Task: estimate the DFT (PBEsol) result for LaCoAs in I41md (on the lattice of LaPtAs).
Answer: elastic constant C13 40.41 GPa, elastic constant C33 93.18 GPa, elastic constant C44 30.14 GPa, largest spin moment on one atom 0.562 μB, Poisson's ratio (Hill average) 0.271 and longitudinal speed of sound in a polycrystal 3.688 km/s

Task: estimate the DFT (PBEsol) result for rhombohedral Al$_{7}$P$_{4}$Sb$_{3}$ in R3.
Answer: elastic constant C13 38.15 GPa, elastic constant C33 135.3 GPa, elastic constant C44 32.95 GPa, Poisson's ratio (Hill average) 0.275, Vickers hardness (empirical estimate) 5.603 GPa and longitudinal speed of sound in a polycrystal 5.950 km/s